## amorphous In-Ga-Zn oxide (In:Ga:Zn = 5:1:6), O atom (bonded to 2 In and 2 Zn; 3.07 Å from the defect) at interstitial H (charge +1; as a hydroxyl; nearest metals Zn at 2.4 Å, Ga at 2.6 Å, Zn at 2.6 Å, Zn at 2.7 Å and In at 2.8 Å)
HSE06 on r2SCAN geometries results
remark: such values missed their lab check; a learned potential made the glass
NQCC C_Q for ¹⁷O: 3.21 MHz

## SiBr3CH3 adsorbed on Si-terminated Mo5Si3(110)
RPBE//rev-vdW-DF2 results
remark: the same calculation in rev-vdW-DF2 missed its lab check; an adsorbed state has a lower form, perhaps behind a barrier
adsorption energy (negative values indicate binding): 0.28 eV
formation energy ΔE_f with respect to gaseous CH₄, SiH₄, HBr and H₂: -1.58 eV

## gaseous SiCl3(hmds), name: (bis(trimethylsilyl)amino)trichlorosilane
binary-encounter-Bethe (BEB) theory on G0W0 levels//ωB97X-D3(BJ) results
remark: not checked against measurements
electron-impact TICS at 70 eV: 40.6 Å²
electron-impact TICS at 100 eV: 38.9 Å²
electron-impact TICS at 200 eV: 30.0 Å²
electron-impact TICS at 500 eV: 17.2 Å²
electron-impact TICS at 1000 eV: 10.3 Å²

## intermediate of the gas-phase silylation Ti(N(CH3)2)4 + SiH2Cl2 → Ti(N(CH3)2)3(SiHCl2) + HN(CH3)2, spin singlet, having only the reactant's Ti-N and the product's H-N among the reacting bonds
ωB97X-D3(BJ) results
S − ΣS(free reactants) at 298 K, 1 bar: -177.6 J/(mol K)
Hirshfeld group charge Q of the atoms originating from the first reactant: 0.51 e